crystal, symmetry, case, method, result
Mg2AgGaTe4, I-42m, +4.5% uniaxial strain along [001], AM05, theoretical band gap 1.14 eV
Cd2MgSTe2, No. 119, -, MGGAC, mean electron mass 0.23 m_e
W4Si3Ge5, Imm2, at 10 GPa, DFT-HSE06, theoretical band gap 0.00 eV
Ca2CdSbBi, No. 36, -, DFT-PBEsol, bulk modulus 38 GPa